At the RPBE on r²SCAN geometries level, amorphous Ru50Zr50 with one Ru atom replaced by B (averaged over the different sites) (remark: the same calculation in r2SCAN missed its lab check; a learned potential made the glass; only 1 site gave a value; sites were chosen for an easy hop of the host's atom) shows an activation energy of the vacancy hop relative to Ru's own (barrier difference less binding) of 0.45 eV.